| formula | space group | theory | remark | energy relative to the ordered I41md structure [meV per atom] |
|---|---|---|---|---|
| IrAlO4 | Cmmm, #65 | HSE06 | doubtful: it includes the strain energy of another functional's geometry | 61.92 |
| ZrSnO4 | P-42_1m, #113 | rigid-ion Morse (force field) | - | -1.760 |